Crystal	Symmetry	Case	Theory	Remark	Result
Pd3Nb6S16Br2	#1	middle one of the dopant pairs	r2SCAN+D3(BJ)	-	density of states within about 0.4 eV of the Fermi level 0.214 states/eV per atom
Zr2PdZn2	#127	neutral Zr-on-Zn antisite defect (ZrZn), 30-atom supercell	HSE06	-	density of states within about 0.4 eV of the Fermi level 0.503 states/eV per atom
TaIrSi	#62	substitutional Cd on the Ta site (CdTa), 1/8 substitution	HSEsol	-	density of states within about 0.4 eV of the Fermi level 0.238 states/eV per atom
CaNi3Cu2	#191	substitutional Co on the Ni site (CoNi), 1/18 substitution	PBEsol	-	density of states within about 0.4 eV of the Fermi level 0.960 states/eV per atom; spin polarisation near the Fermi level -12.00 %; largest spin moment on one atom 1.352 μB
Sn5Se5S	#12	-	PBEsol	-	density of states within about 0.4 eV of the Fermi level 0.411 states/eV per atom
Nb3SiN	#63	-	PBEsol	doubtful: the average over energy may be far from the value at the Fermi level itself, and can even change the other way	density of states within about 0.4 eV of the Fermi level 0.464 states/eV per atom
YbPdCu4	#216	-	r2SCAN	doubtful	density of states within about 0.4 eV of the Fermi level 2.220 states/eV per atom
NbMn2S6	-	substitutional As on the S site (AsS) (next to 1 Mn and 2 Nb) in a sheet, 1/18 substitution	PBEsol	-	density of states within about 0.4 eV of the Fermi level 0.413 states/eV per atom; spin polarisation near the Fermi level -43.39 %; largest spin moment on one atom 2.308 μB
Ta3W3B4	#5	neutral B vacancy defect (VB) (site 2 of 3), 30-atom supercell	HSE06	-	density of states within about 0.4 eV of the Fermi level 0.234 states/eV per atom
Ti5Si3	P63/mcm	Ag substituting for Si, 1 in 12	rev-vdW-DF2	-	density of states within about 0.4 eV of the Fermi level 0.790 states/eV per atom
Ba2Pd6BAs	#166	substitutional C on the B site (CB), 1/4 substitution	HSE06	-	density of states within about 0.4 eV of the Fermi level 0.392 states/eV per atom
PtAu3	#25	neutral Au vacancy defect (VAu) (site 1 of 3), 32-atom supercell	HSE06	-	density of states within about 0.4 eV of the Fermi level 0.317 states/eV per atom
Nb4BC7	P-6m2	-	r2SCAN	-	density of states within about 0.4 eV of the Fermi level 0.339 states/eV per atom
SrIn6Ga2	#123	neutral In-on-Sr antisite defect (InSr), 36-atom supercell	PBEsol	-	density of states within about 0.4 eV of the Fermi level 0.445 states/eV per atom
InYGa	P-62m	-	LDA	-	density of states within about 0.4 eV of the Fermi level 0.568 states/eV per atom
ordered CdS0.6Se0.4	#71	substitutional Cl on the S site (ClS) (site 1 of 2), 1/9 substitution	PBEsol	doubtful: it relaxed to a cell whose proportions differ from the given one's by over 8%	density of states within about 0.4 eV of the Fermi level 0.075 states/eV per atom
La3Y2Se6	#12	-	r2SCAN+D3(BJ)	-	density of states within about 0.4 eV of the Fermi level 0.330 states/eV per atom
Fe15Pd	#221	neutral Fe vacancy defect (VFe) (site 1 of 4), 32-atom supercell	r2SCAN+rVV10	-	density of states within about 0.4 eV of the Fermi level 0.634 states/eV per atom; spin polarisation near the Fermi level -60.87 %; net spin moment of the cell 79.67 μB; largest spin moment on one atom 2.989 μB
PtTe5	#10	-	PBEsol	-	density of states within about 0.4 eV of the Fermi level 0.365 states/eV per atom
Mg8Bi	#139	-	PBEsol	-	density of states within about 0.4 eV of the Fermi level 0.406 states/eV per atom
AgCu5	#123	-	optPBE-vdW	-	density of states within about 0.4 eV of the Fermi level 0.308 states/eV per atom
V4SbSe8	#119	neutral H interstitial (H_i), 26-atom supercell	PBEsol	-	density of states within about 0.4 eV of the Fermi level 0.581 states/eV per atom; spin polarisation near the Fermi level -5.08 %; net spin moment of the cell 5.414 μB; largest spin moment on one atom 0.922 μB
TiMoNi4Si9	#8	substitutional Cu on the Ni site (CuNi) (site 4 of 4), 1/12 substitution	PBEsol	-	density of states within about 0.4 eV of the Fermi level 0.419 states/eV per atom
MgTaPd6	#123	-	HISS	-	density of states within about 0.4 eV of the Fermi level 0.214 states/eV per atom
Zr4BN3	#221	neutral N vacancy defect (VN), 32-atom supercell	r2SCAN	-	density of states within about 0.4 eV of the Fermi level 0.289 states/eV per atom
Mg3Rh3Ge	R-3m	-	optB88-vdW	-	density of states within about 0.4 eV of the Fermi level 0.227 states/eV per atom
In4GaAs2N3	#12	-	LDA	-	density of states within about 0.4 eV of the Fermi level 0.219 states/eV per atom
YRhPtSi2	I-4m2	neutral Rh-on-Pt antisite, 25-atom cell	HSE06	-	density of states within about 0.4 eV of the Fermi level 0.381 states/eV per atom
trichromium silicide	#223	-	HSE06	-	density of states within about 0.4 eV of the Fermi level 0.474 states/eV per atom
ordered Sn0.4Ge0.2Si0.4	#12	-	HISS	doubtful	density of states within about 0.4 eV of the Fermi level 0.075 states/eV per atom
ScZrCu10	Pmmm	neutral B interstitial, 24-atom cell	HISS	-	density of states within about 0.4 eV of the Fermi level 0.389 states/eV per atom
Na5GaGe2	#11	neutral Ge vacancy defect (VGe) (7-fold site), 32-atom supercell	PBEsol	-	density of states within about 0.4 eV of the Fermi level 0.238 states/eV per atom